With r²SCAN, we obtain for Sc3AlGe2 (Immm) an electrons per atom (filled shells, Sc 3d) of 1.9, a band centre from the Fermi level (filled shells, Sc 3d) of -1.85 eV, an electrons per atom (filled shells, Al 3p) of 2.3, a band centre from the Fermi level (filled shells, Al 3p) of -3.49 eV, an electrons per atom (filled shells, Ge 4s) of 1.4 and a band centre from the Fermi level (filled shells, Ge 4s) of -8.81 eV. Calculations on NiAlP (F-43m) with r²SCAN yield an electrons per atom (filled shells, Ni 3d) of 8.9, a band centre from the Fermi level (filled shells, Ni 3d) of -3.63 eV, an electrons per atom (filled shells, Al 3p) of 1.9, an electrons per atom (filled shells, P 3p) of 3.8 and a band centre from the Fermi level (filled shells, P 3p) of -5.58 eV. With r²SCAN, we obtain for Fr<sub>2</sub>Be<sub>3</sub>S<sub>4</sub> (Ibam, orthorhombic) an electrons per atom (filled shells, S 3p) of 4.8 and a band centre from the valence band top (filled shells, S 3p) of -1.77 eV. With r²SCAN+rVV10, we obtain for Ba2Sc2Si2O (I4/mmm) an electrons per atom (filled shells, O 2p) of 5.0 and a band centre from the Fermi level (filled shells, O 2p) of -5.51 eV.